## Na2H16SO12 (space group P-1, triclinic), +1.5% biaxial strain in the (001) plane
DD-RSH-CAM results
calculated smallest direct gap: 10.63 eV